Q: What does r2SCAN give for a Ga atom (bonded to 4 O at 1.80 to 1.94 Å) (the higher in coupling of 2 such) in amorphous In-Ga mixed oxide with a molar In-to-Ga ratio of 1:5 (defect-free, quenched sample 5) (remark: such values missed their lab check; a learned potential made the glass)?
A: The NQCC C_Q for Ga-71 is 22.7 MHz and the asymmetry parameter η of the electric field gradient tensor is 0.16.

Task: estimate the HSE06 on r2SCAN geometries result for a Ga atom (bonded to 4 O at 1.80 to 1.89 Å) (the lower in coupling of 2 such) in amorphous Ga-Zn oxide (Ga:Zn = 2:1) (defect-free, quenched sample 3) (remark: such values missed their lab check; a learned potential made the glass).
Answer: NQCC C_Q for Ga-71 -17.1 MHz